Computed values

We ran DD-RSH-CAM on substitutional Re on the Si site in 4H-CSi (substitutional site 2b, coordination number 4 with C ligands, mean bond length at the site 1.89 Å) and found that its zero phonon line (hole capture at charge 0) is 2.08 eV, its relaxation energy (hole capture at charge 0) is 0.26 eV, its mean phonon energy (hole capture at charge 0) is 85 meV, its lower bound on the Huang Rhys factor (hole capture at charge 0) is 3.0, its classical barrier to nonradiative capture (hole capture at charge 0) is 3.21 eV and its emission peak if radiative (hole capture at charge 0) is 1.82 eV.
When Mn on Ge's site in GeSi3 (P-4m2) (an ordered alloy) is calculated with r2SCAN with HSE06 band edges (remark: this method missed its lab check on levels), the zero phonon line (hole capture at charge -1) is 0.69 eV, the relaxation energy (hole capture at charge -1) is 0.10 eV, the mean phonon energy (hole capture at charge -1) is 28 meV, the lower bound on the Huang Rhys factor (hole capture at charge -1) is 3.5, the classical barrier to nonradiative capture (hole capture at charge -1) is 0.91 eV and the emission width at 300 K (hole capture at charge -1) is 0.17 eV.
When Cu in an interstitial position in cubic O3Sc2 is calculated with HSE06 (remark: a lower state may be missing; this method missed its lab check on levels), the zero phonon line (electron capture at charge +2) is 3.82 eV, the relaxation energy (electron capture at charge +2) is 1.30 eV, the mean phonon energy (electron capture at charge +2) is 67 meV, the lower bound on the Huang Rhys factor (electron capture at charge +2) is 19.4, the classical barrier to nonradiative capture (electron capture at charge +2) is 1.22 eV and the emission peak if radiative (electron capture at charge +2) is 2.52 eV.
When substitutional Pb on the In site in Al7InN8 (Cm) (ordered alloy) is calculated with HSE06 (remark: a charge may not be stable; this method missed its lab check on levels), the zero phonon line (hole capture at charge 0) is 3.51 eV, the relaxation energy (hole capture at charge 0) is 0.85 eV, the mean phonon energy (hole capture at charge 0) is 74 meV, the lower bound on the Huang Rhys factor (hole capture at charge 0) is 11.5, the classical barrier to nonradiative capture (hole capture at charge 0) is 2.07 eV and the emission peak if radiative (hole capture at charge 0) is 2.66 eV.
When substitutional Ta on the Al site in wurtzite AlN (P63mc) is calculated with r2SCAN with HSE06 band edges, the zero phonon line (hole capture at charge +1) is 3.44 eV, the relaxation energy (hole capture at charge +1) is 0.83 eV, the mean phonon energy (hole capture at charge +1) is 86 meV, the lower bound on the Huang Rhys factor (hole capture at charge +1) is 9.6, the classical barrier to nonradiative capture (hole capture at charge +1) is 2.07 eV and the emission width at 300 K (hole capture at charge +1) is 0.65 eV.
We ran r2SCAN with HSE06 band edges on Ta in an interstitial position in ferroelectric LiNbO3 (remark: a lower state may be missing; an unsure finite-size correction; a charge may not be stable; the guest may have taken a host atom's site) and found that its zero phonon line (hole capture at charge +4) is 4.02 eV, its relaxation energy (hole capture at charge +4) is 0.72 eV, its mean phonon energy (hole capture at charge +4) is 79 meV, its lower bound on the Huang Rhys factor (hole capture at charge +4) is 9.2, its classical barrier to nonradiative capture (hole capture at charge +4) is 3.74 eV and its emission width at 300 K (hole capture at charge +4) is 0.59 eV.
When Br on Si's site in diamond cubic Si (Fd-3m) is calculated with HSE06 (remark: a charge may not be stable), the zero phonon line (electron capture at charge +2) is 0.89 eV, the relaxation energy (electron capture at charge +2) is 0.03 eV, the emission peak if radiative (electron capture at charge +2) is 0.86 eV and the emission width at 300 K (electron capture at charge +2) is 0.09 eV.
We ran r2SCAN+rVV10 with HSE06 band edges on interstitial Ni in wurtzite CdSe (P63mc) (remark: a lower state may be missing; a charge may not be stable) and found that its zero phonon line (electron capture at charge +2) is 1.39 eV.
We ran HSE06 on substitutional Nb on the Si site in alpha-quartz O2Si (P3221) (remark: this method missed its lab check on levels) and found that its zero phonon line (hole capture at charge 0) is 4.72 eV, its relaxation energy (hole capture at charge 0) is 1.48 eV, its mean phonon energy (hole capture at charge 0) is 92 meV, its lower bound on the Huang Rhys factor (hole capture at charge 0) is 16.1, its classical barrier to nonradiative capture (hole capture at charge 0) is 1.77 eV and its emission peak if radiative (hole capture at charge 0) is 3.24 eV.
When substitutional Cr on the Cd site in greenockite (CdS) is calculated with HSE06 (remark: this method missed its lab check on levels), the zero phonon line (electron capture at charge +1) is 1.40 eV, the relaxation energy (electron capture at charge +1) is 0.50 eV, the mean phonon energy (electron capture at charge +1) is 35 meV, the lower bound on the Huang Rhys factor (electron capture at charge +1) is 14.0, the classical barrier to nonradiative capture (electron capture at charge +1) is 0.41 eV and the emission peak if radiative (electron capture at charge +1) is 0.91 eV.
We ran HSE06 on Cr on Te's site in α-TeO2 (P41212) (remark: this method missed its lab check on levels) and found that its zero phonon line (hole capture at charge -2) is 2.86 eV, its relaxation energy (hole capture at charge -2) is 1.36 eV, its mean phonon energy (hole capture at charge -2) is 57 meV, its lower bound on the Huang Rhys factor (hole capture at charge -2) is 23.7, its classical barrier to nonradiative capture (hole capture at charge -2) is 0.42 eV and its emission peak if radiative (hole capture at charge -2) is 1.51 eV.
When substitutional Re on the In site in cubic In2O3 (Wyckoff 24d, CN = 6 (O), d_avg = 2.19 Å) is calculated with DD-RSH-CAM (remark: a lower state may be missing), the zero phonon line (hole capture at charge +2) is 2.11 eV, the relaxation energy (hole capture at charge +2) is 1.16 eV, the mean phonon energy (hole capture at charge +2) is 72 meV, the lower bound on the Huang Rhys factor (hole capture at charge +2) is 16.2, the classical barrier to nonradiative capture (hole capture at charge +2) is 0.20 eV and the emission peak if radiative (hole capture at charge +2) is 0.96 eV.
When C on S's site in 2H-WS2 (P63/mmc) is calculated with DD-RSH-CAM, the zero phonon line (electron capture at charge 0) is 0.96 eV, the relaxation energy (electron capture at charge 0) is 0.08 eV, the mean phonon energy (electron capture at charge 0) is 62 meV, the lower bound on the Huang Rhys factor (electron capture at charge 0) is 1.2, the classical barrier to nonradiative capture (electron capture at charge 0) is 2.61 eV and the emission peak if radiative (electron capture at charge 0) is 0.89 eV.
We ran HSE06 on substitutional In on the W site in 2H-Se2W (P63/mmc) (remark: not checked against measurements) and found that its zero phonon line (electron capture at charge 0) is 0.90 eV, its relaxation energy (electron capture at charge 0) is 0.08 eV, its mean phonon energy (electron capture at charge 0) is 17 meV, its lower bound on the Huang Rhys factor (electron capture at charge 0) is 4.7, its classical barrier to nonradiative capture (electron capture at charge 0) is 2.02 eV and its emission peak if radiative (electron capture at charge 0) is 0.82 eV.
When Co in an interstitial position in wurtzite BeO (P63mc) is calculated with r2SCAN with HSE06 band edges (remark: a lower state may be missing; the guest may have taken a host atom's site), the zero phonon line (electron capture at charge +2) is 6.15 eV, the relaxation energy (electron capture at charge +2) is 1.61 eV and the emission width at 300 K (electron capture at charge +2) is 0.90 eV.
When Mo on In's site in In3AlAs4 (P-43m) (an ordered alloy) is calculated with HSE06, the zero phonon line (hole capture at charge 0) is 0.83 eV, the relaxation energy (hole capture at charge 0) is 0.21 eV, the mean phonon energy (hole capture at charge 0) is 23 meV, the lower bound on the Huang Rhys factor (hole capture at charge 0) is 9.1, the classical barrier to nonradiative capture (hole capture at charge 0) is 0.45 eV and the emission peak if radiative (hole capture at charge 0) is 0.62 eV.
We ran DD-RSH-CAM on substitutional Gd on the Li site in LiNbO3-type LiO3Ta and found that its zero phonon line (hole capture at charge +1) is 6.21 eV, its relaxation energy (hole capture at charge +1) is 0.82 eV, its mean phonon energy (hole capture at charge +1) is 91 meV, its lower bound on the Huang Rhys factor (hole capture at charge +1) is 9.0, its classical barrier to nonradiative capture (hole capture at charge +1) is 8.85 eV and its emission peak if radiative (hole capture at charge +1) is 5.39 eV.
We ran HSE06 on a H substitutional in diamond (C) (remark: this method missed its lab check on levels) and found that its zero phonon line (electron capture at charge 0) is 2.93 eV, its relaxation energy (electron capture at charge 0) is 0.12 eV, its mean phonon energy (electron capture at charge 0) is 119 meV, its lower bound on the Huang Rhys factor (electron capture at charge 0) is 1.0, its classical barrier to nonradiative capture (electron capture at charge 0) is 17.10 eV and its emission peak if radiative (electron capture at charge 0) is 2.81 eV.
We ran r2SCAN with HSE06 band edges on Cl in an interstitial position in Al7N8Sc (Cm) (ordered alloy) (remark: a lower state may be missing; not converged with the cell's size) and found that its zero phonon line (hole capture at charge -1) is 3.06 eV, its relaxation energy (hole capture at charge -1) is 0.94 eV, its mean phonon energy (hole capture at charge -1) is 65 meV, its lower bound on the Huang Rhys factor (hole capture at charge -1) is 14.5, its classical barrier to nonradiative capture (hole capture at charge -1) is 1.18 eV and its emission width at 300 K (hole capture at charge -1) is 0.63 eV.
When interstitial H in tetragonal PbTiO3 (P4mm) is calculated with HSE06 (remark: a lower state may be missing; a charge may not be stable), the zero phonon line (hole capture at charge 0) is 2.77 eV, the relaxation energy (hole capture at charge 0) is 0.92 eV, the mean phonon energy (hole capture at charge 0) is 80 meV, the lower bound on the Huang Rhys factor (hole capture at charge 0) is 11.5, the classical barrier to nonradiative capture (hole capture at charge 0) is 0.92 eV and the emission peak if radiative (hole capture at charge 0) is 1.84 eV.
We ran r2SCAN with HSE06 band edges on substitutional As on the Si site in α-N4Si3 (at the 6c position, 4 × N at ⟨d⟩ = 1.74 Å) (remark: this method missed its lab check on levels) and found that its zero phonon line (electron capture at charge 0) is 3.15 eV, its relaxation energy (electron capture at charge 0) is 2.04 eV, its mean phonon energy (electron capture at charge 0) is 62 meV, its classical barrier to nonradiative capture (electron capture at charge 0) is 0.15 eV and its emission width at 300 K (electron capture at charge 0) is 0.92 eV.
When interstitial Co in GaAl7N8 (Cm) (an ordered alloy) is calculated with r2SCAN with HSE06 band edges (remark: a lower state may be missing), the zero phonon line (hole capture at charge 0) is 3.80 eV, the relaxation energy (hole capture at charge 0) is 1.16 eV, the mean phonon energy (hole capture at charge 0) is 56 meV, the lower bound on the Huang Rhys factor (hole capture at charge 0) is 20.9, the classical barrier to nonradiative capture (hole capture at charge 0) is 1.49 eV and the emission width at 300 K (hole capture at charge 0) is 0.67 eV.
We ran r2SCAN with HSE06 band edges on substitutional P on the Ta site in B-O5Ta2 (C2/c) and found that its zero phonon line (hole capture at charge -2) is 3.69 eV, its relaxation energy (hole capture at charge -2) is 1.18 eV, its mean phonon energy (hole capture at charge -2) is 85 meV, its lower bound on the Huang Rhys factor (hole capture at charge -2) is 13.8, its classical barrier to nonradiative capture (hole capture at charge -2) is 1.34 eV and its emission width at 300 K (hole capture at charge -2) is 0.77 eV.
When Ru in an interstitial position in rhombohedral MoS2 is calculated with DD-RSH-CAM (remark: a lower state may be missing; a charge may not be stable; this method missed its lab check on levels), the zero phonon line (electron capture at charge +1) is 0.75 eV, the relaxation energy (electron capture at charge +1) is 0.09 eV, the mean phonon energy (electron capture at charge +1) is 23 meV, the lower bound on the Huang Rhys factor (electron capture at charge +1) is 3.7, the classical barrier to nonradiative capture (electron capture at charge +1) is 1.28 eV and the emission peak if radiative (electron capture at charge +1) is 0.66 eV.